* nickel germanide, (10-10)-cut slab, ~10 Å thick, outermost Ni replaced by Co: r2SCAN WF 4.66 eV
* LaPdSb2, (100)-cut slab, ~9 Å thick, outermost Sb replaced by Sn: PBEsol WF 3.67 eV
* iridium monoboride (Pnma, No. 62), (010) slab, d_slab = 7.7 Å: HSEsol WF 5.17 eV
* Ta3W4Cr (P4/mmm, No. 123), (110) slab, d_slab = 6.7 Å: r2SCAN WF 4.81 eV